Simulation summary

Calculations on C₁₀H₂₄P₂O₄ (C2/m, #12) (-2% strain applied along the [001] axis) with rVV10 yield a lattice parameter a of 12.61 Å, a lattice parameter b of 8.690 Å, a lattice parameter c of 7.844 Å, a crystallographic density Dx of 1.206 g/cm3, a ⟨dNN⟩ of 1.213 Å and a shortest O–X distance (X in the first shell) of 1.269 Å.

With PET-OMAD-S (machine-learned potential), we obtain for ZrAuSn intermetallic (P6₃/mmc, #194) a Debye characteristic temperature from elastic data of 238.1 K.